At the DFT-r2SCAN level, SrMgBiH (P3m1) (temperature: 600, doping: 20) shows a ratio of the best axis's power factor to that of a mix of grains, with electrons of 1.41.

At the DFT-r2SCAN level, SrSn2As2 (R-3m) (temperature: 600, doping: 20) shows a ratio of the best axis's power factor to that of a mix of grains, with electrons of 1.31.